## HfSeTe (Cm), Cm order with 54% unlike pairs
PET-MAD-S 1.6 (machine-learned potential) results
remark: doubtful: it includes the strain energy of another functional's geometry
E_form: -1.2 eV atom⁻¹

## AlIn2N5Sc2 (R3m, rhombohedral), +2.4% biaxial strain parallel to (0001)
DFT-PBEsol results
cell volume per atom: 12 Å3/atom

## Pt2Pd2GeSi3 (Pm), -1.5% uniaxial strain along [010]
SevenNet-l3i5 (machine-learned potential) results
cell volume per atom: 16 Å3/atom

## ordered Zr0.5Ti0.5Ge (P4/mmm, tetragonal)
vdW-DF-cx results
cell volume per atom: 19 Å3/atom

## Al2O6PbSn (I-42m, tetragonal)
AM05 results
theoretical Eg (direct): 1.242 eV

## Al5BN6 (P3m1, trigonal)
DFT (LDA) results
remark: doubtful: it includes the strain energy of another functional's geometry
E_form: -1.6 eV atom⁻¹

## La2O6SnTi (R-3, rhombohedral)
MACE-MPA-0 (machine-learned potential) results
lowest zone-center optical phonon frequency (negative if imaginary): -116.3 cm^-1

## gray tin (Sn)
DFT-PBEsol results
bulk modulus B: 42 GPa
lab value: bulk modulus = 42.6 GPa (α (diamond cubic))